Computed values

* Ti6CSb2 in No. 225, (101) surface plane, 4.8 Å thick film: PET-OMat-S (machine-learned potential) specific surface energy 1.24 J/m^2
* MgHgZnS3 in No. 156, Ag_Hg center (site 2 of 2), sublattice concentration 1/6: PBEsol (remark: doubtful: the moment doesn't fit the electron count, so bands are partly filled on this k-mesh) total magnetic moment per cell 0.548 Bohr magnetons, maximum local spin moment 0.080 Bohr magnetons
* WMo3Se4Te4 in No. 8, isolated sheet, 1-layer: r2SCAN+D3(BJ) (remark: doubtful) ionization potential 5.66 eV
* stannite Cu2ZnGeSe4 in No. 121, Na_Cu center, sublattice concentration 1/8: HSE06 ΔE_sub -0.76 eV
* Au3Ag2 in No. 83, (110) surface plane, 4.5 Å thick film: r2SCAN specific surface energy 1.12 J/m^2
* TaAuAl in No. 129: PET-OMat-S (machine-learned potential) (remark: without LO-TO splitting) highest optical phonon frequency at Γ 255 cm⁻¹
* BaMg2Au in No. 63, (001) surface plane, 16.8 Å thick film: r2SCAN+SOC (remark: doubtful: it includes the strain energy of another functional's geometry) specific surface energy 0.69 J/m^2
* Mg14CuBi in No. 187, Li_Mg center (next to 12 Mg), sublattice concentration 1/28: MACE-MPA-0 (machine-learned potential) ΔE_sub -0.10 eV
* ordered CoGe0.625Si0.375 in No. 146: r2SCAN+rVV10 electronic DOS in a window of about ±0.4 eV centered on the Fermi energy 0.509 states/eV per atom
* ordered Ba0.75Sr0.25 in No. 187, (11-20) surface plane, 8.6 Å thick film: HSE06 WF 2.34 eV
* TiCo in No. 221, W_Co center, sublattice concentration 1/16: r2SCAN electronic DOS in a window of about ±0.4 eV centered on the Fermi energy 0.602 states/eV per atom, spin polarization near EF 62.79 %, maximum local spin moment 1.311 Bohr magnetons
* 1T-SiTe2, I_Te center, sublattice concentration 1/36: r2SCAN+D3(BJ)-ATM (remark: doubtful) electronic DOS in a window of about ±0.4 eV centered on the Fermi energy 0.333 states/eV per atom